First-principles data

According to rev-vdW-DF2, AlH2Cp adsorbed on Al-terminated Al3Ta(110) has a shortest bond from adsorbate Al to surface Al of 2.61 Å, a minimum bond length from adsorbed-species aluminum to surface tantalum of 2.67 Å, a minimum bond length from adsorbed-species hydrogen to surface aluminum of 1.78 Å, a maximum C-C bond length within the adsorbate of 1.45 Å, an Al-C bond length of the adsorbed species of 2.10 Å and an Al-H bond length of the adsorbed species of 1.77 Å.

At the HSE06 on r²SCAN geometries level, glide on (111) with slip vector 1/6[11-2] in Cd1 S1 (F-43m, no. 216) (glide set, on the plane adjacent to a pre-existing intrinsic stacking fault, as in twinning) (remark: not checked against measurements) shows an unstable stacking-fault energy with the perfect crystal as zero, atoms relaxed only normal to the slip plane of 587 mJ/m² and a generalised planar fault energy at full slip, measured from the fault-free crystal, with relaxation restricted to the normal direction of -9.8 mJ/m².